Calculated properties

| Crystal | Symmetry | Case | Theory | Remark | Result |
|---|---|---|---|---|---|
| Si | - | F–C defect pair (F<sub>i</sub>–C<sub>i</sub>), charge 0, spin 1/2, about Cs symmetry | DD-PBE0 on HSE06 geometries | sensitive to the k-mesh | net spin on all the C atoms 0.51 electrons; net spin on all the F atoms 0.00 electrons; net spin on all the Si atoms 0.49 electrons |
| gaseous Ge(nPr)4 | - | - | PBE0-D3(BJ) | - | dipole moment 0.00 D; HOMO energy -7.38 eV; calculated HOMO-LUMO gap 7.12 eV; zero-point energy 986.2 kJ/mol; standard entropy at 298 K 591 J/(mol K); harmonic wavenumber of the strongest infrared band 3113 cm-1 |
| β-Si3N4(0001) with 6.0 F and 6.0 NH per nm² | - | surface F atom (bonded to Hf of the adsorbate; accepting an H bond from N; 0.6 Å above the adsorbate-free surface's top heavy atom) beside reacted Hf(OMe)4 (turned into C4H12FHfO4 (with F from the slab, on Si)), coverage 0.67 per nm² | PBEsol ΔSCF on r2SCAN+rVV10 geometries | its lab check passed, but had no case like this; other products may be lower | core-level F 1s binding energy (from the vacuum level of the adsorbate-free surface, calibrated to one measured line) 689.35 eV |
| tetragonal SrTiO3 | I4/mcm | La on Sr's site, charge +1, atom: O with 2 Ti at 1.96 to 1.99 Å, 1 La at 2.58 Å and 3 Sr at 2.73 to 2.97 Å, 2.6 Å from the defect | DFT (r2SCAN) | - | Bader charge of O (ground state) -1.31 e; change in the Bader charge of O (from the perfect crystal) 0.00 e |
| dissociation of adsorbed CH<sub>2</sub>N into adsorbed HCN and H on the Co/Si-terminated CoSi(100) surface | - | - | harmonic transition-state theory on r2SCAN+rVV10//rev-vdW-DF2 | the same calculation in rev-vdW-DF2 missed its lab check on barriers; the slab's lower magnetic state isn't used | log10 of the forward rate constant in s⁻¹ (200 °C) 3.7; log10 of the forward rate constant in s⁻¹ (300 °C) 5.5; log10 of the forward rate constant in s⁻¹ (400 °C) 6.8; log10 of the backward rate constant in s⁻¹ (300 °C, per site at unit coverages) 7.8 |
| gaseous Ge(OH)(hfac) | - | name: (hexafluoroacetylacetonato)(hydroxo)germanium | ωB97M-V without VV10//ωB97X-D3(BJ) | not checked against measurements | mean static electronic polarizability 16.0 Å³ |
| gas-phase dissociative ionization e⁻ + HfPhCl3 → HfPhCl2⁺ (rearranged) + Cl + 2 e⁻ | - | - | B2GP-PLYP-D3(BJ)//ωB97X-D3(BJ) | not checked against measurements | thermochemical threshold energy at 0 K 12.02 eV |
| hydroxylated monoclinic ZrO2(-111), with 4.5 bridging OH per nm², carrying the product of MoCl5 → MoCl4* + Cl* | - | reaction MoCl4* + H2 → MoHCl3* + HCl, 1.33 nm² cell, gas at 10 Pa | transition-state theory on HSE06-D3(BJ)//r2SCAN+rVV10 | not checked against measurements; an unconfirmed saddle; the precursor's own reaction is doubtful; the reference surface relaxed to a lower form; with estimated vibrations | Arrhenius activation energy of the reaction from the adsorbed state (250 °C) 1.55 eV; log10 of the rate constant of the reaction from the adsorbed state in s⁻¹ (250 °C) -2.6; log10 of the reaction probability per collision (250 °C) -16.4 |
| amorphous Al<sub>2</sub>O<sub>3</sub> with 7.2×10¹⁴ OH/cm² | - | reaction TiCl4 → TiCl3* + Cl*, 1.11 nm² cell, gas at 10 Pa | transition-state theory on ωB97M-V//r2SCAN+rVV10 | r2SCAN+rVV10 missed its lab check on sticking probabilities; an unconfirmed saddle; one patch of a glass that a learned potential made; other bonds change too; the saddle may be that of another motion; the slab has a lower form; with estimated vibrations | log10 of the rate constant of the reaction from the adsorbed state in s⁻¹ (250 °C) 8.6 |
| one adsorbed Rh atom at an A-type step (square microfacet) of Rh(111) with an alternating Rh–Zn step edge | - | - | transition-state theory on r2SCAN+rVV10 with PBEsol's prefactor | this method missed its lab check on barriers; the slab's magnetism may be an artefact; the added element's arrangement is assumed | rate per path of hopping on the terrace (25 °C) 6.6e+09 s⁻¹; rate per path of hopping on the terrace (100 °C) 2.1e+10 s⁻¹; rate per path of hopping on the terrace (250 °C) 7.7e+10 s⁻¹ |
| sublimation 1/2 Ga2(mmp)2Cl4(s) → GaC5Cl2H11O2(g) | - | molecular crystal, space group P21/c, 2 formula units per primitive cell | rev-vdW-DF2 | this method missed its lab check on differences between like compounds | change in zero-point energy on sublimation -4.8 kJ/mol |
| gaseous MoHF4 | - | name: tetrafluorohydridomolybdenum | ωB97M-V//ωB97X-D3(BJ) | - | change in the anion's energy on relaxing from the neutral's geometry -1.03 eV |